Calculated properties

[r²SCAN+rVV10] Si36F8O68 model of FSG (SiOF) containing 7 atom % F, reaction Si-O + HF → Si-F + H-O of one molecule with one Si-O bond, at one 1.63 Å bond picked as typical, with the attacked Si bonded to 4 O, and the leaving O to 2 Si at an angle of 130° to the bond, at the transition state (remark: the glass is a bond-switching model): partial charge of the attacked silicon from Bader analysis = 3.26 e, Bader charge on the leaving O atom = -1.56 e, Bader charge of the fluorine from the molecule = -0.81 e, net Bader charge on the transferring H = 0.69 e
[rev-vdW-DF2] transfer of SiI from adsorbed cyclo[CH(SiI)CHCHCHCH] to the Si-terminated (112) face of tetragonal MoSi2 to leave adsorbed Cp: silicon-carbon distance in the activated complex (bond being broken) = 2.30 Å, magnitude of the imaginary frequency at the transition state in the rigid-slab approximation = 202 1/cm, transition-state net Bader charge of the adsorbate = -1.58 e, change in forward activation energy on including zero-point energy = -0.08 eV
[r²SCAN+rVV10] hydroxylated monoclinic HfO2(-111), with 2.3 terminal OH and 2.3 bridging OH per nm², band of the umbrella of CH3 bonded to N (2 modes per cell) at the reacting site after the step O-H* + SiMe2(NMe2)2 → O-SiMe2(NMe2)* + HNMe2, 1.3 nm² cell (remark: such values missed their lab check in r2SCAN+rVV10; the product may have lower forms): minimum harmonic wavenumber among the band's modes = 1424 1/cm, maximum harmonic wavenumber among the band's modes = 1453 1/cm
[transition-state theory on RPBE//r²SCAN+rVV10] α-cristobalite SiO2(101) with 4.9 single silanols per nm², reaction OH* + aniline → NHPh* + H2O (surface group's replacement), 1.63 nm² cell (remark: not checked against measurements): log10 of the reaction rate per free site in s⁻¹ from the gas at 1 Torr and 100 °C = -25.9, log10 of the reaction rate per free site in s⁻¹ from the gas at 1 Torr and 200 °C = -20.5, log10 of the reaction rate per free site in s⁻¹ from the gas at 1 Torr and 300 °C = -17.0, log10 of the reaction rate per free site in s⁻¹ from the gas at 1 Torr and 400 °C = -14.5
[r²SCAN + transition-state theory with r²SCAN vibrations] W surface vacancy on bcc W(111), ideal cut (remark: this method missed its lab check on pure metals' adatoms; this ideal face wouldn't be stable in equilibrium): log10 D of the defect itself, not weighted by its concentration, in cm²/s at 300 °C = -19.9, lg(δD_s) for surface mass transport (δD_s in cm³/s, 100 °C) = -47.9, lg(δD_s) for surface mass transport (δD_s in cm³/s, 300 °C) = -34.2, lg(δD_s) for surface mass transport (δD_s in cm³/s, 400 °C) = -30.5
[LAK on r²SCAN geometries] amorphous InGaZnO4 (cooled at 3 K/ps), Ga atom (bonded to 5 O; 2.31 Å from the defect) at an O vacancy holding two H (charge 0; as two H on metals; the missing O was bonded to 3 In and 1 Zn; nearest metals Zn at 1.9 Å, In at 2.2 Å, In at 2.2 Å, In at 2.3 Å and Ga at 3.1 Å) (remark: such values missed their lab check; a learned potential made the glass): ⁷¹Ga quadrupole coupling constant (C_Q) = 18.5 MHz
[LAK on r²SCAN geometries] InP (space group F-43m) doped with Si to 1.2×10²¹ cm⁻³ (6.25% substitution of In), periodic array of neutral dopants, at the undoped r2SCAN+rVV10 lattice, no spin-orbit coupling (remark: not checked against measurements; the sampled k-points may miss some valleys): Fermi level relative to the conduction band minimum = 0.810 eV
[transition-state theory on CCSD(T)//PBE0-D3(BJ)] gas-phase reaction ZnMe(iPr) → ZnHMe + propene (remark: not checked against measurements): log10 of the high-pressure-limit rate constant in s⁻¹ at 200 °C = -8.1, log10 of the high-pressure-limit rate constant in s⁻¹ at 300 °C = -4.3, log10 of the high-pressure-limit rate constant in s⁻¹ at 400 °C = -1.7
[DFT-HSE06] beta-Si3N4 (P63/m), vacancy of N, charge +2, spin 1/2, on the N site with 3 Si at a mean 1.73 Å, about Cs symmetry, nucleus: Si with 3 N at 1.68 Å, 3.5 Å from the atom with the most spin (remark: this charge is never the stable one; the isotropic part lacks core polarization): ²⁹Si HFC A_xx (principal value of smallest magnitude) = -64.3 MHz, intermediate-magnitude principal value of the ²⁹Si hyperfine tensor = -64.5 MHz, silicon-29 hyperfine interaction along the principal axis of strongest coupling = -102 MHz
[rev-vdW-DF2] single Si-for-N substitution at an inner site of unsupported monolayer WSi2N4 (remark: the same atoms are lower as another defect; such values missed their lab check): trap level E_t − E_v (0/-) = 0.41 eV, trap depth E_c − E_t (0/-) = 1.67 eV, (0/-1) transition level referenced to vacuum = -4.93 eV
[ωB97X-D3(BJ)] transition state of the gas-phase protolysis Rh(acac)3 + HCl → Rh(acac)2Cl + Hacac, singlet path; Hacac: acetylacetone (enol), acac: acetylacetonate: modulus of the imaginary frequency ω‡ = 153 1/cm, Hirshfeld charge of the first reactant fragment = 0.33 e
[LAK on r²SCAN geometries] lanthanum-doped In2O3 (Ia-3) containing 9.5×10²⁰ cm⁻³ of substitutional La_In (3.12% of that sublattice), periodic array of neutral dopants, site beside 6 O, at the undoped r2SCAN lattice, site symmetry 2, no spin-orbit coupling (remark: not checked against measurements; another form is close in energy, and other methods may prefer it): number of mobile carriers per dopant in the bands of the host = 0.00
[RPBE] P substitution for Al at the (112)[1-10] symmetric tilt GB in CuAl2 (θ phase), one solute atom per 0.83 nm² (remark: not checked against measurements; the fracture surfaces are metastable): Rice-Wang change in cleavage work per impurity atom (negative when embrittling), impurity at its minimum-energy site on either cleaved surface = -1.22 eV
[ωB97M-V//r²SCAN+rVV10] amorphous Al2O3 with 7.2 OH per nm², reaction O-H* + GeH4 → O-GeH3* + H2, 1.11 nm² cell (remark: not checked against measurements; one patch of a glass that a learned potential made; other bonds change too; the slab has a lower form): ΔE_rxn (separated reactants → adsorbed products) = -0.27 eV, ΔE_rxn (separated reactants → separated products) = -0.18 eV, desorption energy E_des of the gas-phase product = 0.10 eV
[HSE06-D3(BJ)//r²SCAN+rVV10] AlN(0001) with every outermost Al atom capped, 75% by NH2 and 25% by NH3, RuO4 adsorbed, 1.00 nm² cell (remark: not checked against measurements; the polar slab has an unscreened field): E_ads of the molecule (negative = bound) = -0.43 eV
[rev-vdW-DF2] CHCHCHCHC(CH)O/Ir(211) adsorption system (remark: this method missed its lab check): E_form (ref. CH4(g), H2O(g), H2(g)) = 4.71 eV
[B2GP-PLYP-D3(BJ)//ωB97X-D3(BJ)] electron-attachment-induced cleavage of vapor-phase CoHF2 into neutral CoF2 and the atomic hydrogen anion (remark: not checked against measurements; spin-contaminated): E_th (thermochemical, 0 K) = 0.38 eV
[transition-state theory on optB88-vdW//r²SCAN+rVV10 (no better than guessing on published processes)] bare Cu(110) versus amorphous SiO2 with 4.1 OH per nm², initial uptake of HfCl4 with no inhibitor, precursor at 10 Pa (remark: r2SCAN+rVV10 missed its lab check on sticking probabilities; first steps on ideal surfaces, not a film's selectivity; one patch of a glass that a learned potential made; the slab has a lower form; this approach missed its lab check on selectivity; uptake on Cu(110) may be too high): lg of the substrate-to-substrate uptake rate ratio, Cu(110) divided by SiO2, T = 150 °C = 0.0
[r²SCAN ΔSCF on r²SCAN+rVV10 geometries] bare cubic TaN(100), distorted, surface Ta atom (bonded to 5 N, and to C of the adsorbate; 0.3 Å below the adsorbate-free surface's top heavy atom; one of 2 alike) beside intact adsorbed Mo(CO)6, coverage 0.65 per nm² (remark: its lab check passed, but had no case like this; the thin slab distorts; the surface is metastable, as it has a lower form; the slab is probably too thin, so it may be 0.4 eV off): Ta 4f7/2 binding energy shift relative to the substrate peak = -0.54 eV, ΔBE_initial(Ta 4f7/2) vs. substrate peak = -0.64 eV, core-hole screening contribution to the Ta 4f7/2 BE shift relative to the substrate signal = 0.10 eV
[optB88-vdW//rev-vdW-DF2] reaction CH3CH* + O* → CH3C* + OH* on the Mo(111) surface (remark: the same calculation in rev-vdW-DF2 missed its lab check): energy barrier measured from the isolated adsorbed reactants = 0.87 eV
[DFT-r2SCAN] amorphous In-Ga-Zn oxide (In:Ga:Zn = 1:2:1), Zn atom (bonded to 5 O at 1.94 to 2.35 Å), defect-free, quenched sample 3 (remark: such values missed their lab check; a learned potential made the glass): electric quadrupole interaction constant C_Q(⁶⁷Zn) = -18.0 MHz, quadrupolar asymmetry parameter η_Q = 0.49
[r²SCAN-D4//ωB97X-D3(BJ)] the gas-phase dissociative ionization e⁻ + ScCl2Br → ScClBr⁺ + Cl + 2 e⁻ (remark: not checked against measurements): E_th (thermochemical, 0 K) = 12.17 eV
[PBE0-D3(BJ)//ωB97X-D3(BJ)] gaseous InI, name: indium monoiodide (remark: not checked against measurements; the ion may have a lower form): AIE = 8.71 eV
[transition-state theory on RPBE//r²SCAN+rVV10] otherwise clean Ge(001)-2×1, reaction SiH2Cl* → SiH2* + Cl* (decomposition of an adsorbed fragment; the group's Cl moves to a surface Ge atom that is three or more bonds from its site, and its Si atom bonds to a surface Ge atom that is two bonds from its site) at the two atoms of one dimer (Ge-SiH2Cl and Sn-Cl), 2.56 nm² cell (remark: r2SCAN+rVV10 missed its lab check on barriers; a higher saddle may lie on the way; a lower path may exist; a state with two lone dangling bonds may have a lower, spin-polarized form; other bonds change too): common logarithm of the reaction rate constant over the barrier (s⁻¹) at T = 300 °C = 0.6, common logarithm of the reaction rate constant over the barrier (s⁻¹) at T = 400 °C = 2.3, common logarithm of the reaction rate constant over the barrier (s⁻¹) at T = 500 °C = 3.6
[r²SCAN+rVV10] single Ir atom on unsupported pristine trigonal-prismatic (1H) monolayer WSe2 at 2% equibiaxial tensile strain (remark: not checked against measurements; may not be converged; a trap on the path costs more to leave): through-plane migration barrier across the sheet from the landing site = 0.46 eV
[B2GP-PLYP-D3(BJ)//ωB97X-D3(BJ)] the gas-phase dissociative ionization e⁻ + SiH2(C2H4) → SiH(C2H4) + H⁺ + 2 e⁻ (remark: not checked against measurements): E_th (thermochemical, 0 K) = 17.40 eV
[LDA + Landauer transport] Co at the Σ3 (111)[1-10] symmetric tilt grain boundary (coherent twin) in fcc Cu, substituting for Cu, 6.02 solute atoms per nm² (remark: the same calculation in r2SCAN missed its lab check on pure metals' clean boundaries; the solute hardly binds there; the solute's site lies off the boundary plane; the functionals differ widely on the added resistance; what a magnetic solute adds depends strongly on the functional; may not be converged): specific resistance, ↑ spin channel only = 0.281 fΩ m², spin-down resistance-area product = 1.37 fΩ m²
[DFT-r2SCAN] C (Fd-3m), Sb on C's site, net spin 0 μB at charge +1 and 1 μB at charge 0 (remark: one charge would lose its carrier to a band; depends on the cell's size; such energies were too low in their lab check): vertical photoionization energy for electron emission from charge state 0 = 0.08 eV, vertical emission energy for radiative capture of a hole by the defect in charge state 0 = 4.28 eV
[DFT-HSE06] In2LiPd (Fm-3m) (remark: not checked against measurements): ballistic conductance per unit area across the (001) plane = 0.589 ×10¹⁵ S/m², ballistic conductance per unit area across the (110) plane = 0.601 ×10¹⁵ S/m², ballistic conductance per unit area across the (111) plane = 0.628 ×10¹⁵ S/m², orientation-averaged ballistic conductance per unit area = 0.607 ×10¹⁵ S/m²
[PBE0-D3(BJ)/SMD//B3LYP-D4] Si-Si bond-breaking attack of NH2O⁻(aq) on the SiH2(SiH3)-SiH3 cluster model of silicon, 3 further explicit waters, etchant at 1 mol/L, associative path (remark: this method missed its lab check): reactant-complex free energy at 25 °C, referenced to the free reactants = 26.4 kJ/mol, ΔG_TS1 relative to the sum of the isolated reactants (Si–O bond making, T = 25 °C) = 29.2 kJ/mol, ΔG(INT1, adduct) at 25 °C relative to separated reactants = 13.4 kJ/mol, Gibbs free energy ΔG at 25 °C of the second transition state, in which the Si–Si bond breaks, referenced to infinitely separated reactants = 53.1 kJ/mol, relative free energy of the bond-cleaved second intermediate bearing a new group on its center (25 °C, sum of isolated reactants set to zero) = 51.2 kJ/mol, G(TS3, H transfer) − G(isolated reactants) at 25 °C = 73.4 kJ/mol
[ωB97M-V with measured sublimation enthalpies and rev-vdW-DF2's formation energy of the solid] reaction 1/2 [Al(N(CH3)2)3]2(g) + CoCp(CO)2(g) + H2(g) → CoAl(s) + CH3CHCH2(g) + 3 CH3NCH2(g) + C2H4(g) + 2 CO(g) (remark: this method missed its lab check): heat of reaction at 298 K (ΔH) = 3.28 eV
[ωB97M-V//r²SCAN+rVV10] SiHMe3 adsorbed on Si0.5Ge0.5(100)-(2×1), with one Cl on each dimer atom, coverage 0.82 per nm², intact (remark: not checked against measurements; one random arrangement of the alloy): binding energy to the surface (negative if bound) = -0.30 eV